With HSE06, we obtain for substitutional N on an O site near the amorphous Al$_{2}$O$_{3}$/amorphous InGaZnO$_{4}$ interface (0.4 Å from interface 2 in a-Al$_{2}$O$_{3}$, coordinated by 2 Al and 2 In) (remark: one site in one model) a net spin moment of the cell at charge +2 of 1 μ_B, a closest-neighbor bond length of the N atom, to O, charge state +2 of 1.325 angstrom, an IAO charge of the N atom, charge state +2 of -0.36 e and a Hirshfeld spin moment of the N atom carrying the most spin, charge state +2 of 0.54 μ_B.
With HSE06, we obtain for a Si dangling bond (backed by three Si) with added H near the interface of HfO2/SiO2 on Si(001) (0.7 Å into the Si from interface 4, the lower (001) face of Si against SiO2) (remark: one site in one model) a net spin moment of the cell at charge 0 of 0.00 μ_B.
With HSE06, we obtain for a regular Si atom (as a self-trapping site) near the interface of amorphous SiO2 on amorphous InGaZnO4 (distance to interface 2 = 0.4 Å, in a-SiO$_{2}$, O coordination number 4) (remark: one site in one model) a net spin moment of the cell at charge 0 of 0.00 μ_B.
Calculations on an O vacancy near the interface of SiO2 on 4H-SiC(1-100) (2.0 Å into the amorphous SiO2 from interface 1, at a site bonded to 2 Si) with HSE06 (remark: one site in one model) yield a net spin moment of the cell at charge +1 of 1 μ_B, a minimum Si–Si distance across the vacancy (q = +1) of 3.05 angstrom and a Hirshfeld spin moment of the Si atom carrying the most spin, charge state +1 of 0.34 μ_B.
Calculations on an O vacancy with 2 H atoms added near the interface between SiO$_{2}$ and the polar faces of GaN (depth 0.7 Å in a-SiO$_{2}$ from interface 1 with the Ga face (0001) of GaN) with HSE06 (remark: one site in one model; the passivant doesn't stay bonded at the defect) yield a net spin moment of the cell at charge +3 of 1 μ_B and a Hirshfeld spin moment of the Ga atom carrying the most spin, charge state +3 of 0.50 μ_B.
Calculations on S-substitutional Zn in freestanding ML 2H-MoS$_{2}$ with HSE06 (remark: such sites, shapes and spins missed their lab check) yield a net magnetic moment from spin at q = +1 of 1 μ_B, a d$_{min}$(Zn–Mo) in charge state +1 of 2.66 angstrom, an atomic charge of Zn by Bader partitioning, total charge +1 of 0.49 e, a net magnetic moment from spin at q = 0 of 2 μ_B, a d$_{min}$(Zn–Mo) in charge state 0 of 2.65 angstrom and an atomic charge of Zn by Bader partitioning, total charge 0 of 0.44 e.
With HSE06, we obtain for P substituting for Si, plus added H, near the SiO$_{2}$/Si(001) interface in structural model 3 (depth in Si = 7.7 Å, relative to interface 1) (remark: one site in one model; the passivant doesn't stay bonded at the defect) a net spin moment of the cell at charge 0 of 0.00 μ_B.
With HSE06, we obtain for V_O–F complex near the a-ZrO$_{2}$/a-SiO$_{2}$ interface (in the amorphous ZrO$_{2}$, 0.3 Å away from interface 1) (remark: one site in one model) a net spin moment of the cell at charge 0 of 1 μ_B, a closest-neighbor bond length of the F atom, to Si, charge state 0 of 1.615 angstrom, an IAO charge of the F atom, charge state 0 of -0.51 e and a Hirshfeld spin moment of the Zr atom carrying the most spin, charge state 0 of 0.50 μ_B.
Calculations on Ga on In's site beside a vacancy of Se in free-standing monolayer InSe with HSE06 (remark: such sites, shapes and spins missed their lab check) yield a net magnetic moment from spin at q = -2 of 0.0 μ_B, a d$_{min}$(Ga–Se) in charge state -2 of 2.51 angstrom and an atomic charge of Ga by Bader partitioning, total charge -2 of 0.40 e.
With HSE06, we obtain for interstitial O near the interface of amorphous Al2O3 on bixbyite In2O3(001) (0.0 Å into the amorphous Al2O3 from interface 2, bonded to 2 Al + 1 O at charge +2, bonded to 4 In at charge -2) (remark: one site in one model) a net spin moment of the cell at charge +2 of 0.00 μ_B, a shortest bond length of the O atom, to O, charge state +2 of 1.468 angstrom and an IAO charge of the O atom, charge state +2 of -0.44 e.
Calculations on an O vacancy with added 2 H near the interface of Si4O5N2 on Si(001) (4.7 Å into the amorphous Si4O5N2 from interface 1) with HSE06 (remark: one site in one model; the passivant doesn't stay bonded at the defect; the defect moves or rebonds away from this site; its rebonding leaves an atom further out short of a bond) yield a net spin moment of the cell at charge +3 of 1 μ_B and a Hirshfeld spin moment of the Si atom carrying the most spin, charge state +3 of 0.67 μ_B.
With HSE06, we obtain for Se-site CH$_{3}$ substitutional in a freestanding trigonal-prismatic (2H) MoSe$_{2}$ monolayer (remark: the same atoms are lower as another defect; the spin is unsure; such sites, shapes and spins missed their lab check) a net magnetic moment from spin at q = -1 of 2 μ_B.